HSE06 on r2SCAN geometries run on amorphous In-Ga-Zn-O (In:Ga:Zn = 4:1:1), In atom (bonded to 6 O; 3.72 Å from the defect) at an O vacancy holding one H (charge -1; as H on metal; the missing O was bonded to 2 In, 1 Ga and 1 Zn; nearest metals Zn at 1.8 Å, In at 1.8 Å, Zn at 2.5 Å, In at 2.7 Å and In at 3.5 Å) (remark: such values missed their lab check, which had only other elements; a learned potential made the glass; it may ionize in a larger cell; metals trap two of the electrons, and in HSE06 such forms are almost never as stable as charge +1) finished: C_Q (e²qQ/h) of ¹¹⁵In = 166 MHz
DFT-r2SCAN run on amorphous In-Ga-Zn-O (In:Ga:Zn = 4:2:3), In atom (bonded to 5 O; 2.97 Å from the defect) at an O vacancy (charge +2; the missing O was bonded to 1 In, 1 Ga and 1 Zn; nearest metals Zn at 2.1 Å, Ga at 2.4 Å, In at 2.5 Å, In at 3.0 Å and Zn at 3.0 Å) (remark: such values missed their lab check, which had only other elements; a learned potential made the glass; the sign means little, as η is near 1) finished: C_Q (e²qQ/h) of ¹¹⁵In = 277 MHz, ηQ = 0.96
DFT-r2SCAN run on a-InGaZnO4 at a low density of 4.75 g/cm³, In atom (bonded to 5 O; 3.30 Å from the defect) at interstitial H (charge -1; as H on metal; nearest metals Ga at 1.5 Å and In at 3.3 Å) (remark: such values missed their lab check, which had only other elements; a learned potential made the glass; usually not the lowest form at this charge) finished: C_Q (e²qQ/h) of ¹¹⁵In = -185 MHz, ηQ = 0.47
HSE06 on r2SCAN geometries run on amorphous In-Ga-Zn-O (In:Ga:Zn = 5:1:6), In atom (bonded to 5 O; 2.82 Å from the defect) at interstitial H (charge +1; as a hydroxyl; nearest metals In at 2.6 Å, In at 2.6 Å, In at 2.7 Å, In at 2.8 Å and Zn at 3.5 Å) (remark: such values missed their lab check, which had only other elements; a learned potential made the glass; includes a lasting rearrangement of the glass) finished: C_Q (e²qQ/h) of ¹¹⁵In = 206 MHz
LAK on r2SCAN geometries run on amorphous In-Ga oxide (In:Ga = 3:1), In atom (neighbours O at 2.10, 2.10, 2.12, 2.17 and 2.21 Å; nearest metal In at 3.17 Å; 2.52 Å from the defect) at an O vacancy (charge +2; the missing O was bonded to 3 In and 1 Ga; nearest metals Ga at 1.9 Å, In at 2.3 Å, In at 2.5 Å, In at 2.5 Å and In at 3.4 Å) (remark: such values missed their lab check, which had only other elements; a learned potential made the glass; includes a lasting rearrangement of the glass) finished: C_Q (e²qQ/h) of ¹¹⁵In = 299 MHz, ηQ = 0.47
LAK on r2SCAN geometries run on amorphous In2O3, In atom (bonded to 5 O; 2.81 Å from the defect) at interstitial H (charge -1; as H on metal; nearest metals In at 1.9 Å, In at 2.0 Å, In at 2.8 Å, In at 2.8 Å and In at 3.3 Å) (remark: such values missed their lab check, which had only other elements; a learned potential made the glass; usually not the lowest form at this charge; the sign means little, as η is near 1) finished: C_Q (e²qQ/h) of ¹¹⁵In = 189 MHz
HSE06 on r2SCAN geometries run on amorphous In-Zn oxide (In:Zn = 1:3), In atom (bonded to 5 O; to 6 O without the defect; 2.57 Å from the defect) at interstitial H (charge -1; as a hydroxyl; nearest metals Zn at 2.2 Å, In at 2.4 Å, Zn at 2.5 Å, In at 2.6 Å and Zn at 2.6 Å) (remark: such values missed their lab check, which had only other elements; a learned potential made the glass; it may ionize in a larger cell; metals trap two of the electrons, and in HSE06 such forms are almost never as stable as charge +1; includes a lasting rearrangement of the glass) finished: C_Q (e²qQ/h) of ¹¹⁵In = -178 MHz
HSE06 on r2SCAN geometries run on a-In-Zn-O (cation ratio In:Zn = 1:2), In atom (bonded to 6 O; 3.35 Å from the defect) at interstitial H (charge +1; as a hydroxyl; nearest metals Zn at 2.5 Å, Zn at 2.6 Å, In at 2.6 Å, In at 2.6 Å and Zn at 2.8 Å) (remark: such values missed their lab check, which had only other elements; a learned potential made the glass) finished: C_Q (e²qQ/h) of ¹¹⁵In = 303 MHz
DFT-r2SCAN run on amorphous In-Ga-Zn-O (In:Ga:Zn = 3:1:1), In atom (bonded to 5 O; to 6 O without the defect; 2.23 Å from the defect) at an O vacancy (charge 0; the missing O was bonded to 3 In; nearest metals In at 1.7 Å, In at 1.8 Å, In at 2.2 Å, In at 3.2 Å and Ga at 3.6 Å) (remark: such values missed their lab check, which had only other elements; a learned potential made the glass) finished: C_Q (e²qQ/h) of ¹¹⁵In = -326 MHz, ηQ = 0.81
LAK on r2SCAN geometries run on amorphous In-Ga-Zn-O (In:Ga:Zn = 2:1:1), In atom (bonded to 6 O; 3.86 Å from the defect) at an O vacancy (charge 0; the missing O was bonded to 1 In and 2 Ga; nearest metals In at 1.5 Å, Ga at 1.7 Å, Ga at 2.8 Å, Zn at 3.2 Å and Zn at 3.3 Å) (remark: such values missed their lab check, which had only other elements; a learned potential made the glass) finished: C_Q (e²qQ/h) of ¹¹⁵In = 158 MHz
DFT-r2SCAN run on a-In-Zn-O (cation ratio In:Zn = 1:1), In atom (neighbours O at 2.05, 2.09, 2.14, 2.18 and 2.32 Å; nearest metal Zn at 2.99 Å; 2.54 Å from the defect) at an O vacancy (charge +2; the missing O was bonded to 3 In and 1 Zn; nearest metals Zn at 2.1 Å, In at 2.2 Å, In at 2.5 Å, In at 2.7 Å and Zn at 3.4 Å) (remark: such values missed their lab check, which had only other elements; a learned potential made the glass) finished: C_Q (e²qQ/h) of ¹¹⁵In = -260 MHz, ηQ = 0.70
r2SCAN with semicore states run on amorphous In-Ga-Zn-O (In:Ga:Zn = 10:1:1), In atom (bonded to 6 O at 2.11 to 2.23 Å), defect-free, melt-quenched sample 3 (remark: such values missed their lab check, which had only other elements; a learned potential made the glass) finished: C_Q (e²qQ/h) of ¹¹⁵In = 164 MHz
DFT-r2SCAN run on amorphous In-Ga-Zn-O (In:Ga:Zn = 2:2:1), In atom (bonded to 5 O; 2.73 Å from the defect) at interstitial H (charge +1; as a hydroxyl; nearest metals Ga at 2.3 Å, Ga at 2.5 Å, Zn at 2.6 Å, In at 2.7 Å and Zn at 3.2 Å) (remark: such values missed their lab check, which had only other elements; a learned potential made the glass) finished: C_Q (e²qQ/h) of ¹¹⁵In = -268 MHz, ηQ = 0.80
LAK on r2SCAN geometries run on amorphous In-Ga-Zn-O (In:Ga:Zn = 3:1:2), In atom (bonded to 4 O; 3.06 Å from the defect) at interstitial H (charge -1; as a hydroxyl; nearest metals In at 2.6 Å, In at 2.7 Å, In at 3.0 Å, In at 3.0 Å and In at 3.1 Å) (remark: such values missed their lab check, which had only other elements; a learned potential made the glass; the structure isn't a minimum in HSE06; it may ionize in a larger cell; metals trap two of the electrons, and in HSE06 such forms are almost never as stable as charge +1; includes a lasting rearrangement of the glass) finished: C_Q (e²qQ/h) of ¹¹⁵In = -464 MHz
LAK on r2SCAN geometries run on amorphous In-Ga-Zn-O (In:Ga:Zn = 1:3:2), In atom (bonded to 5 O at 2.06 to 2.22 Å), defect-free, melt-quenched sample 7 (remark: such values missed their lab check, which had only other elements; a learned potential made the glass) finished: C_Q (e²qQ/h) of ¹¹⁵In = -93 MHz
HSE06 on r2SCAN geometries run on a-In-Ga-O (cation ratio In:Ga = 1:2), In atom (bonded to 5 O; 3.89 Å from the defect) at an O vacancy holding one H (charge -1; as H on metal; the missing O was bonded to 4 In; nearest metals In at 2.0 Å, In at 2.1 Å, In at 2.2 Å, In at 2.8 Å and Ga at 3.3 Å) (remark: such values missed their lab check, which had only other elements; a learned potential made the glass; metals trap two of the electrons, and in HSE06 such forms are almost never as stable as charge +1) finished: C_Q (e²qQ/h) of ¹¹⁵In = -142 MHz
HSE06 on r2SCAN geometries run on amorphous In-Ga-Zn-O (In:Ga:Zn = 2:1:2), In atom (neighbours O at 2.10, 2.12, 2.20, 2.21, 2.24 and 2.35 Å; nearest metal In at 3.14 Å; 2.74 Å from the defect) at interstitial H (charge +1; as a hydroxyl; nearest metals In at 2.5 Å, Ga at 2.7 Å, In at 2.7 Å, In at 2.9 Å and Ga at 2.9 Å) (remark: such values missed their lab check, which had only other elements; a learned potential made the glass) finished: C_Q (e²qQ/h) of ¹¹⁵In = 183 MHz, ηQ = 0.34
r2SCAN with semicore states run on a-In-Ga-O (cation ratio In:Ga = 1:1), In atom (bonded to 6 O at 2.09 to 2.27 Å), defect-free, melt-quenched sample 3 (remark: such values missed their lab check, which had only other elements; a learned potential made the glass) finished: C_Q (e²qQ/h) of ¹¹⁵In = 207 MHz
DFT-r2SCAN run on amorphous In-Ga-Zn-O (In:Ga:Zn = 1:1:2), In atom (bonded to 5 O; 2.78 Å from the defect) at interstitial H (charge -1; as a hydroxyl; nearest metals Zn at 2.5 Å, Zn at 2.5 Å, Zn at 2.6 Å, Ga at 2.7 Å and In at 2.8 Å) (remark: such values missed their lab check, which had only other elements; a learned potential made the glass; metals trap two of the electrons, and in HSE06 such forms are almost never as stable as charge +1; includes a lasting rearrangement of the glass) finished: C_Q (e²qQ/h) of ¹¹⁵In = 249 MHz, ηQ = 0.89
LAK on r2SCAN geometries run on amorphous In-Ga-Zn oxide (In:Ga:Zn = 2:1:3), In atom (with a share of the trapped electrons; neighbours O at 2.02, 2.23, 2.50 and 2.57 Å; H at 2.39 Å; nearest metal Zn at 2.46 Å; 1.86 Å from the defect) at an O vacancy holding one H (charge -1; as H on metal; the missing O was bonded to 1 In, 1 Ga and 2 Zn; nearest metals In at 1.9 Å, Ga at 1.9 Å, Zn at 2.4 Å, Zn at 2.4 Å and Zn at 3.4 Å) (remark: such values missed their lab check, which had only other elements; a learned potential made the glass; it may ionize in a larger cell; metals trap two of the electrons, and in HSE06 such forms are almost never as stable as charge +1) finished: C_Q (e²qQ/h) of ¹¹⁵In = -571 MHz, ηQ = 0.46
DFT-r2SCAN run on amorphous In-Ga-Zn-O (In:Ga:Zn = 5:1:3), In atom (bonded to 5 O; to 6 O without the defect; 2.47 Å from the defect) at an O vacancy (charge +2; the missing O was bonded to 2 In and 1 Zn; nearest metals Zn at 2.0 Å, In at 2.4 Å, In at 2.5 Å, In at 3.4 Å and In at 3.5 Å) (remark: such values missed their lab check, which had only other elements; a learned potential made the glass) finished: C_Q (e²qQ/h) of ¹¹⁵In = 302 MHz, ηQ = 0.28
DFT-r2SCAN run on amorphous In-Ga-Zn-O (In:Ga:Zn = 1:3:6), In atom (bonded to 5 O; to 6 O without the defect; 2.74 Å from the defect) at an O vacancy (charge 0; the missing O was bonded to 1 In, 2 Ga and 1 Zn; nearest metals Ga at 1.7 Å, Ga at 1.7 Å, Zn at 1.8 Å, In at 2.7 Å and Ga at 3.2 Å) (remark: such values missed their lab check, which had only other elements; a learned potential made the glass) finished: C_Q (e²qQ/h) of ¹¹⁵In = 275 MHz, ηQ = 0.66